First-principles data

DFT (r2SCAN) gives ScNbO4 (I4_1/a, #88) an atomic volume of 10.9 Å3/atom. DFT (r2SCAN) gives AgLiCdO2 (C2/m, #12) (at the lattice parameters of NaLiCdO2) an average nearest-neighbour interatomic distance of 2.005 angstrom and an average distance from the Ag site to its 8 nearest neighbors of 2.646 angstrom. DFT (PBEsol) predicts that TiGeO4 (Cmmm) (-0.75% uniaxial strain along [001]) has a ΔE vs. the undeformed cell of 0.790 meV/atom and a uniaxial stress σ (positive in tension) of -3.183 GPa. MACE-MPA-0 (machine-learned potential) predicts that SrLa2AlN (P4/mmm, #123) (remark: without LO-TO splitting) has a highest-frequency Γ mode without LO–TO splitting of 265 cm⁻¹. PET-OMAD-S (machine-learned potential) predicts that NbMo7 (Cmmm, #65) has a shear modulus (VRH average) of 86.98 GPa, an aggregate Young's modulus Y (VRH) of 233.4 GPa, a Poisson's ratio νH in the Hill approximation of 0.342, a polycrystalline longitudinal sound velocity of 5.960 km s⁻¹, an aggregate shear-wave velocity VS of 2.921 km s⁻¹ and an elastic-constant Debye temperature TD of 391.1 K. DFT (PBEsol) gives AuInTe2 (I-42d, #122) a lowest Γ-point phonon frequency excluding acoustic modes (imaginary reported as negative) of 21.89 cm⁻¹. hybrid DFT (HSE06) gives Y2RuAl (P4/mmm) a lowest Γ-point phonon frequency excluding acoustic modes (imaginary reported as negative) of 112.9 cm⁻¹. hybrid DFT (HSE06) gives Ti4Mo3Ir (Pmmm, #47) a calculated band gap Eg of 0.00 eV. DFT (r2SCAN) gives LiYRhSb (F-43m) an enthalpy of formation of -0.94 eV atom⁻¹. MACE-MPA-0+D3(BJ) (machine-learned potential) predicts that CdAlSbSe (R3m, #160) (-1% equibiaxial strain in (0001)) has a ΔE vs. the undeformed cell of 1.563 meV/atom and an avg. in-plane stress (+ = tension) of -0.894 GPa. PBEsol+U predicts that Sc2Ni2GeSi (P-6m2) (on the lattice of Nd2Ni2GeSi) has a DOS near EF (about ±0.2 eV) of 0.977 states/eV per atom. PET-OMat-S (machine-learned potential) predicts that W6GeSi2 (P-62m, #189) has an enthalpy of formation of 0.11 eV atom⁻¹.